Simulation summary

Formula  Space group  System  Functional  Remark  Core-level As 3d binding-energy shift (relative to As on C's site at charge +1) [eV]  Initial-state part of the As 3d shift (relative to As on C's site at charge +1) [eV]  Final-state (screening) part of the As 3d shift (relative to As on C's site at charge +1) [eV]
carbon  Fd-3m, #227  carbon self-interstitial adjacent to arsenic on a lattice site, charge -1, atom: As with 5 C at 1.79 to 1.99 Å, part of the defect  r2SCAN ΔSCF  such values missed their lab check  -3.12  -2.85  -0.27